Computed values

Within r²SCAN, tetragonal Mg2TiO4 is found to have an electron occupation of the 3d subshell per titanium atom of 1.9, an occupied Ti 3d band centre relative to the VBM of -2.76 eV, an electron occupation of the 2p subshell per oxygen atom of 5.2 and an occupied O 2p band centre relative to the VBM of -1.78 eV.
Within r2SCAN+rVV10, C8H8DyNO9 (P-1) is found to have a conduction-band effective mass of 4.40 m0.
Within r²SCAN, Mg2In4Ga (P1) is found to have a volume of 23.1 Å³/atom.
YRu4Sb12 (Im-3) was studied in r²SCAN, where its average QTAIM atomic volume of Y equals 18.6 Å3, its average QTAIM atomic volume of Ru equals 19.4 Å3 and its average QTAIM atomic volume of Sb equals 25.7 Å3.
LiFe(AsO4)(CO3) (P1) was studied in r2SCAN+U, where its conduction-band effective mass equals 41.00 m0.
Within r2SCAN+rVV10, Ba3ScUS6 (R-3c) is found to have a net magnetization of 0.12 T.
Sc2CuAl (P4/mmm) was studied in r²SCAN, where its abs(CQ) for Cu equals 3.83 MHz, its frequency of the uppermost Cu NQR line equals 1.92 MHz, its main component Vzz of the EFG tensor at Al equals -1.44 ×10²¹ V/m², its asymmetry parameter η of the Al EFG tensor equals 0.00, its abs(CQ) for Al equals 5.09 MHz and its frequency of the uppermost Al NQR line equals 1.53 MHz.
Within r²SCAN, Cr4Al3 (I4/mmm) is found to have a net magnetic moment μ of 0.00 μ_B/atom.